Computed values

Crystal, Symmetry, Functional, Volume [A^3/atom]
TaNbZn6, P4/mmm, SevenNet-0 (machine-learned potential), 15.3